Simulation summary

| Crystal | Functional | Cu d bandwidth Wd (middle 80% of filled states) [eV] |
|---|---|---|
| half-Heusler BiCuMg | DFT-r2SCAN | 1.38 |